Calculated properties

Within r2SCAN, Cr5CsS8 (#12) (at 600 K) is found to have a median speed (heat carriers along the worst direction) of 1.8 km/s and a median lifetime (heat carriers along the worst direction) of 10 ps.